r2SCAN+rVV10 predicts that a freestanding (110)-oriented rutile TiO2 (P42/mnm) film 6 cation layers thick (2×1 cell, bare, doped with 2 N for O and 1 O vacancy per 38 Å² cell, dopants in the middle layers) (remark: not checked against measurements) has a N solution energy E_sol (NH3 as source, H2O as by-product) of 2.984 eV per N and a magnitude of the change in the vacuum-level step ΔE_vac due to doping of 0.20 eV. HSE06 at r2SCAN's lattice predicts that the Ti-H pair (Ti_Hf–H_i) in hafnium silicate (I41/amd) (defect charge 0, C1 point symmetry) has a d(H–O) at the defect of 0.981 angstrom and a d(H···O) from the defect H to the closest acceptor it faces of 2.055 angstrom. r2SCAN+rVV10 on r2SCAN geometries predicts that one impact of a neutral 50 eV Xe atom on bare monoclinic HfO2(-111) slab (0 K slab, normal-incidence trajectory whose line lies 0.80 Å from O 1.2 Å under the top and 1.59 Å from Hf 1.2 Å under the top, taken at the projectile's force maximum) (remark: not checked against measurements; one trajectory, not a mean) has an E_pot relative to the resting slab plus the isolated projectile of 19.19 eV. r2SCAN+rVV10 gives Cd-doped layered hexagonal ZnO (8.33% of cation sites, layers held flat) (pinned to the wurtzite polymorph's (0001) surface mesh, biaxial in-plane strain of +3%, cation disorder from a single Zn44Cd4O48 SQS) a mean atomic charge of Zn from Bader analysis of 1.31 e, a mean atomic charge of Cd from Bader analysis of 1.23 e and a mean atomic charge of O from Bader analysis of -1.30 e. rev-vdW-DF2 gives Hf(HF)NF on Hf/N-terminated HfN(100) (remark: this method missed its lab check; some starts fell apart, so it may be short-lived) a reaction energy to form it from solid hafnium and gaseous HF, NH3 and H2 of -3.09 eV. r2SCAN+rVV10//rev-vdW-DF2 gives surface Al(CH3)3 splitting into Al(CH3)2 and CH3, all adsorbed, on Al/Co-terminated CoAl(110) precovered with 3.3 PF3 per nm² (cell cross-section 0.91 nm^2) (remark: the same calculation in rev-vdW-DF2 missed its lab check on clean surfaces' barriers; an adsorbed state may be short-lived; the energy of spin polarization is rev-vdW-DF2's; no saddle, as the path falls straight to the products; the slab's lower magnetic state isn't used; DFT didn't follow the whole path) an energy of the highest point on the proposed reaction path with respect to the isolated adsorbed products of 1.35 eV. harmonic transition-state theory on optB88-vdW//rev-vdW-DF2 predicts that the reaction Ru(C2H5)Cp(CO)2* → RuCp(CO)2* + C2H5* on Ru(0001) precovered with 10.1 O per nm² (cell cross-section 1.59 nm^2) (remark: the same calculation in rev-vdW-DF2 missed its lab check on clean surfaces' barriers; may be too fast, as any rise to the separated fragments isn't counted) has a log10(k_1/s⁻¹), forward step, T = 200 °C of 6.9. r2SCAN gives B diffusing interstitially in Al3Ru2 (I4/mmm) (rate-limiting saddle for diffusion confined to the (001) plane, B bonded to 2 Ru and 3 Al, with host Al atoms pushed off their ideal sites) a vibrational quantum of B for the lower of two modes orthogonal to the reaction coordinate (rigid host) of 83 meV and an energy ħω of the higher of the two B modes transverse to the diffusion path (frozen lattice) of 94 meV. r2SCAN+rVV10 predicts that Re replacing As (Re_As) in α-arsenic triselenide (4e Wyckoff site, 3 Se neighbours, mean distance 2.43 Å) (remark: this charge state isn't settled) has a shortest Re–Se bond length, q = +2 of 2.30 angstrom, a Re off-site displacement, q = +2 of 0.53 angstrom, a shortest Re–Se bond length, q = +1 of 2.37 angstrom and a Re off-site displacement, q = +1 of 0.52 angstrom. HSE06 on r2SCAN geometries gives an O atom (bonded to 2 Ga and 1 Zn; 3.71 Å from the defect) at interstitial H (charge +1; as a hydroxyl; nearest metals Zn at 2.2 Å, Ga at 2.3 Å, Zn at 2.4 Å, Zn at 2.6 Å and Ga at 2.6 Å) in amorphous Ga-Zn-O with Ga:Zn = 1:1 (remark: such values missed their lab check; a learned potential made the glass) a nuclear quadrupole coupling constant C_Q of ¹⁷O of 4.66 MHz. DD-PBE0 + transition-state theory with r2SCAN prefactors predicts that interstitial hydrogen in amorphous indium germanium oxide (In:Ge = 5:1) (number of atoms: 155, sample index: 2) (remark: a learned potential made the glass; the activation energy is too high, to judge by measurements on In-Ga-Zn oxides; corrected for the glass's own relaxation) has a log10 diffusion coefficient (cm²/s) of the defect with charge +1 at T = 100 °C of -19.7, a log10 diffusion coefficient (cm²/s) of the defect with charge +1 at T = 200 °C of -16.0, a log10 diffusion coefficient (cm²/s) of the defect with charge +1 at T = 300 °C of -13.6 and a log10 diffusion coefficient (cm²/s) of the defect with charge +1 at T = 400 °C of -11.9. PBE0-D3(BJ)//ωB97X-D3(BJ) predicts that the homogeneous gas reaction in which SiHCl3 and In(CH3)3 swap ligands to yield SiCl3CH3 and InH(CH3)2 (remark: not checked against measurements) has an enthalpy barrier at 298 K with respect to the free reactants on the singlet potential energy surface of 78.8 kJ/mol. PBEsol on HSE06 geometries gives the Sc-Sr pair (Sc_Hf–Sr_Hf) in ordered Hf0.5Zr0.5O2 (Pc) (polar orthorhombic phase, Hf and Zr in alternate (001) planes, charge 0, spin 1/2, about C1 symmetry, nucleus: Zr with 7 O at 2.01 to 2.29 Å, 4.04 Å from the atom with the most spin) (remark: a lower, rearranged state exists; the isotropic part lacks core polarization) an axial hyperfine parameter b of ⁹¹Zr (defined by A∥ = a + 2b) of -6.05 MHz. r2SCAN on HSE06 geometries gives the N-N pair (N_O–N_O) in monoclinic zirconia (P21/c) (charge +2, spin 1, on the O site with 3 Zr at a mean 2.09 Å and the O site with 3 Zr at a mean 2.09 Å, about C1 symmetry, nucleus: O with 3 Zr at 2.04 to 2.14 Å, 3.29 Å from the atom with the most spin) (remark: the ground state is unsure; in a test radical the isotropic part was over 25% off the all-electron value) an a_iso(¹⁷O) of -4.22 MHz and a uniaxial hyperfine constant b of the oxygen-17 nucleus (A∥ = a + 2b) of -2.15 MHz. r2SCAN+rVV10 gives Sn-alloyed SrHfO3 perovskite with 2 Sn on the Hf sublattice per 8 formula units (one quasi-random atomic arrangement, vanishing stress tensor, symmetry P21/m, pseudo-cubic axes a, b, c from shortest to longest) (remark: this method missed its lab check) a polar soft-mode frequency ω_SM along a of 138 cm^-1, a b-axis soft-mode frequency of 136 cm^-1, a soft TO mode frequency for E ∥ c of 136 cm^-1, an a-axis soft-mode contribution normalized to the a-axis ionic dielectric constant of 0.23, a Δε_soft/ε_ion along b of 0.15 and a soft-mode fraction of the ionic dielectric tensor component ε_ion,cc of 0.13. r2SCAN gives Ge substituting for Hf at the I2 intrinsic stacking fault on (0001) in hafnium (P63/mmc) a nearest-neighbor distance of Ge on the site nearest the fault plane of 3.08 angstrom, a nearest-neighbor distance of Ge far from the fault of 3.066 angstrom and a defect relaxation volume away from the fault, in the bulk-like region of -9.6 Å3. r2SCAN molecular dynamics predicts that the recoil ejection of O from the surface of fluorinated bixbyite Y2O3(111), with 9.3 F per nm² (kick along the outward normal to the O atom, which has 3 O-Y bonds to the surface and lies 0.35 Å below the highest atom, 1.94 nm² cell at 0 K) (remark: not checked against measurements; from the kinematics of one elastic head-on hit from behind, so not a sputtering threshold) has a minimum incident He ion energy to reach the recoil threshold of 16.5 eV, a minimum incident Ne ion energy to reach the recoil threshold of 10.7 eV, a minimum incident Ar ion energy to reach the recoil threshold of 13.0 eV, a minimum incident Kr ion energy to reach the recoil threshold of 19.7 eV, a minimum incident Xe ion energy to reach the recoil threshold of 27.3 eV and a lowest primary electron energy able to impart the threshold recoil of 72.1 keV. r2SCAN on PBEsol geometries predicts that random substitution of molybdenum by niobium in molybdenum (Im-3m) (25.0 defects per 100 lattice sites) has a g(E_F), electronic density of states per atom at the Fermi level of 0.47 states/(eV atom). RPBE-D3//r2SCAN+rVV10 gives CoCp2 adsorbed on bare wurtzite ZnO(10-10) (coverage 0.75 per nm², intact) (remark: not checked against measurements; the gap nearly closes, so it's sensitive to the cell and method) an E_ad (negative values indicate attraction to the surface) of -1.12 eV. r2SCAN on r2SCAN+rVV10 geometries predicts that intact adsorbed ZrCl4 on TiN(111), with a full layer of NH in the places of the next N (coverage 1.08 per nm²) (remark: an idealized termination) has a work function Φ of the adsorbate/substrate system of 5.81 eV. ωB97M-V/SMD//B3LYP-D4 gives the aqueous reaction in which the HO2⁻ anion oxidizes the germanium–tin bond of the GeSn model cluster GeF3-SnH3 (stepwise oxidative pathway, 1 M etchant, 3 added explicit waters) (remark: this method missed its lab check; probably too high, as this functional overestimates saddles with a long O-O bond) an electronic energy of the fifth transition state relative to the separated reactants (Ge-O forms, O-O breaks and H transfer) of -31.6 kJ/mol. PBE0-D3(BJ) on r2SCAN+rVV10 geometries gives the reaction Si-O + H2S → Si-SH + H-O of one molecule with one Si-O bond in porous organosilicate glass (SiCOH) with a CH3:Si ratio of 2:3 (Si27C18O45H54 model) (at one Si–O–Si linkage of 144°, 1.63 Å breaking bond selected for a low-energy saddle point, target Si bonded to 3 O and 1 C, leaving O to 2 Si) (remark: the glass is a bond-switching model) a computed electronic gap of the cell at k = 0 before the gas molecule enters of 7.82 eV, a computed Γ-point band gap of the supercell in the pre-reaction complex of 6.36 eV, a computed Γ-point band gap of the cell at the transition state of 6.08 eV and a computed Γ-point band gap of the product supercell of 7.04 eV. CCSD(T)//ωB97X-D3(BJ) predicts that the gas-phase dissociative ionization e⁻ + InF3(NCMe) → InF2(NCMe) + F⁺ + 2 e⁻ (NCMe: acetonitrile) (remark: not checked against measurements) has a 0 K thermochemical limit for the reaction of 22.21 eV. ωB97M-V with measured sublimation enthalpies gives the reaction Pt(CH3)2(cod)(g) + 25/4 O2(g) → Pt(s) + 10 CO(g) + 13/2 H2(g) + 5/2 H2O(g) (cod: 1,5-cyclooctadiene) (remark: this method missed its lab check) a reaction enthalpy at 298 K of -18.58 eV.